interstitial H near the interface of Si4O5N2 on Si(001), 1.3 Å into the Si from interface 1, bonded to 1 N at charge +1, bonded to 1 Si at charge -1 / r2SCAN (remark: one site in one model; shallow levels aren't counted; its depth differs with its charge) / q(E<sub>F</sub> = E<sub>VBM</sub>), Si 1 e / charge state of lowest formation energy at the Si conduction band minimum -1 e
interstitial H near the interface of HfO2/SiO2 on Si(001), 0.5 Å into the amorphous SiO2 from interface 4, the lower (001) face of Si against SiO2, bonded to 1 O at charge +1, bonded to 1 Si at charge -1 / TASK (remark: one site in one model; shallow levels aren't counted; its depth differs with its charge) / q(E<sub>F</sub> = E<sub>VBM</sub>), Si 1 e / charge state of lowest formation energy at the Si conduction band minimum -1 e